BN (F-43m), C on N's site next to S on N's site, charge 0, Cs symmetry by r²SCAN => average distance between the defect C atom and 4 neighboring B atoms 1.550 Å, net μ_spin 0 Bohr magnetons